Computed values

With r²SCAN+rVV10, we obtain for the band of the bend of OH bonded to Ga and Si (one mode per cell) at the reacting site before the step Ga-O-H* + HfCl4 → Ga-O-HfCl3* + HCl (earlier: GaMe3 binds at O-H and loses Me as CH4, then H2O replaces the grafted group's Me with OH, releasing CH4 (twice)) on (101)-oriented alpha-cristobalite SiO2 with 4.9 Q3 Si-OH surface sites per nm² (1.6 nm² cell) (remark: such values missed their lab check in r2SCAN+rVV10) a harmonic vibrational wavenumber ν̃ of 1096 cm⁻¹.